1. isolated Ti adatom on strained Cu(110) (in-plane εxx = εyy = −1.5%): transition-state theory on RPBE with r2SCAN+rVV10's prefactor (remark: not checked against measurements; the prefactor is assumed, and may be tenfold off) rate constant kex(25 °C) per path for exchange with a surface atom 9e+09 s⁻¹, rate constant kex(100 °C) per path for exchange with a surface atom 2.8e+10 s⁻¹, rate constant kex(250 °C) per path for exchange with a surface atom 1e+11 s⁻¹
2. single adatom of Cu on the Ta(110) substrate capped with one pseudomorphic Ru layer: transition-state theory on RPBE (remark: not checked against measurements; the clean slab's structure differs between functionals; the added element's arrangement is assumed; the prefactor is assumed, and may be tenfold off) rate constant kex(25 °C) per path for exchange with a surface atom 9300 s⁻¹, rate constant kex(100 °C) per path for exchange with a surface atom 690000 s⁻¹, rate constant kex(250 °C) per path for exchange with a surface atom 1e+08 s⁻¹, rate constant kex(400 °C) per path for exchange with a surface atom 1.7e+09 s⁻¹
3. W/Au(111) (single adatom, 1.5% biaxial tensile strain): transition-state theory on RPBE with r2SCAN+rVV10's prefactor (remark: not checked against measurements; the adatom is metastable, as it's lower once it enters or rearranges the surface; the prefactor is assumed, and may be tenfold off) rate constant kex(25 °C) per path for exchange with a surface atom 1.1e+11 s⁻¹
4. Ir adatom on Mg(0001): transition-state theory on r2SCAN+rVV10 (remark: this method missed its lab check on barriers; the adatom is metastable, as it's lower once it enters or rearranges the surface; the prefactor is assumed, and may be tenfold off; only a scale, as the barrier is under 3 kT) rate constant kex(250 °C) per path for exchange with a surface atom 1.3e+12 s⁻¹, rate constant kex(400 °C) per path for exchange with a surface atom 2.6e+12 s⁻¹
5. Cr adatom on Fe(100): transition-state theory on RPBE (remark: the same calculation in r2SCAN+rVV10 missed its lab check on barriers; functionals disagree on its spin; the prefactor is assumed, and may be tenfold off) rate constant kex(25 °C) per path for exchange with a surface atom 390 s⁻¹, rate constant kex(100 °C) per path for exchange with a surface atom 34000 s⁻¹, rate constant kex(250 °C) per path for exchange with a surface atom 5.7e+06 s⁻¹, rate constant kex(400 °C) per path for exchange with a surface atom 9.6e+07 s⁻¹
6. lone Pd adatom on a coherently strained 2 ML Pd overlayer on W(110): transition-state theory on r2SCAN+rVV10 (remark: not checked against measurements; the added element's arrangement is assumed; the prefactor is assumed, and may be tenfold off) rate constant kex(25 °C) per path for exchange with a surface atom 0.0013 s⁻¹, rate constant kex(100 °C) per path for exchange with a surface atom 1.6 s⁻¹, rate constant kex(250 °C) per path for exchange with a surface atom 5200 s⁻¹, rate constant kex(400 °C) per path for exchange with a surface atom 460000 s⁻¹
7. one W atom adsorbed on two Pt monolayers grown pseudomorphically on Ir(111): transition-state theory on r2SCAN+rVV10 (remark: not checked against measurements; the added element's arrangement is assumed; the prefactor is assumed, and may be tenfold off) rate constant kex(25 °C) per path for exchange with a surface atom 2.5 s⁻¹, rate constant kex(100 °C) per path for exchange with a surface atom 730 s⁻¹, rate constant kex(250 °C) per path for exchange with a surface atom 460000 s⁻¹, rate constant kex(400 °C) per path for exchange with a surface atom 1.6e+07 s⁻¹
8. Bi adatom on Rh(110): transition-state theory on PBEsol (remark: the same calculation in r2SCAN+rVV10 missed its lab check on barriers; the prefactor is assumed, and may be tenfold off) rate constant kex(25 °C) per path for exchange with a surface atom 5.7e-09 s⁻¹, rate constant kex(100 °C) per path for exchange with a surface atom 6.9e-05 s⁻¹, rate constant kex(250 °C) per path for exchange with a surface atom 3.1 s⁻¹, rate constant kex(400 °C) per path for exchange with a surface atom 1200 s⁻¹
9. a single Cu adatom on Al(111) under 3% of biaxial tension: transition-state theory on PBEsol with r2SCAN+rVV10's prefactor (remark: not checked against measurements; the prefactor is assumed, and may be tenfold off) rate constant kex(25 °C) per path for exchange with a surface atom 8.5e+09 s⁻¹, rate constant kex(100 °C) per path for exchange with a surface atom 2.7e+10 s⁻¹, rate constant kex(250 °C) per path for exchange with a surface atom 1e+11 s⁻¹
10. W adatom on Nb(100): transition-state theory on RPBE with r2SCAN+rVV10's prefactor (remark: the same calculation in r2SCAN+rVV10 missed its lab check on barriers; the prefactor is assumed, and may be tenfold off) rate constant kex(25 °C) per path for exchange with a surface atom 9.3e-20 s⁻¹, rate constant kex(100 °C) per path for exchange with a surface atom 2e-13 s⁻¹, rate constant kex(250 °C) per path for exchange with a surface atom 3.5e-06 s⁻¹, rate constant kex(400 °C) per path for exchange with a surface atom 0.035 s⁻¹
11. Pt adatom on Mo(100): transition-state theory on PBEsol (remark: the same calculation in r2SCAN+rVV10 missed its lab check on barriers; a lower route may have been missed; probably depends on the cell's size; the prefactor is assumed, and may be tenfold off) rate constant kex(25 °C) per path for exchange with a surface atom 0.00065 s⁻¹, rate constant kex(100 °C) per path for exchange with a surface atom 0.85 s⁻¹, rate constant kex(250 °C) per path for exchange with a surface atom 3100 s⁻¹, rate constant kex(400 °C) per path for exchange with a surface atom 290000 s⁻¹